First-principles data

According to r²SCAN, zinc monoxide (+1% uniaxial strain along [1-100]) has a strain energy of 0.441 meV/atom and a uniaxial stress (tension positive) of 1.208 GPa.
According to r2SCAN+D3(BJ)-ATM, monoclinic Sr6S5Se in C2/m, #12 (+0.75% biaxial strain in the (001) plane) has a strain energy of 0.922 meV/atom and a direction-averaged in-plane stress σip (positive for tension) of 0.704 GPa.
At the GGA-PBEsol level, tetragonal NaBaSF in P4/nmm, #129 (+3.6% uniaxial strain along [001]) shows a strain energy of 3.934 meV/atom and a uniaxial stress (tension positive) of 1.658 GPa.
According to WC, rock-salt NaBr in Fm-3m (+2.25% shear strain between [110] and [001]) has a strain energy of 0.376 meV/atom and a shear stress of 0.202 GPa.